r²SCAN-L run on Ba4BiAsO8 (Cmmm), +1.5% uniaxial strain along [100], other dimensions held finished: energy relative to the unstrained cell = 1.479 meV/atom, uniaxial stress, positive in tension = 2.346 GPa
PET-MAD-S 1.6 (machine-learned potential) run on kesterite Cu2ZnSnSe4 (I-4), -2% biaxial strain in the (001) plane finished: energy relative to the unstrained cell = 3.838 meV/atom, mean in-plane stress, positive in tension = -1.337 GPa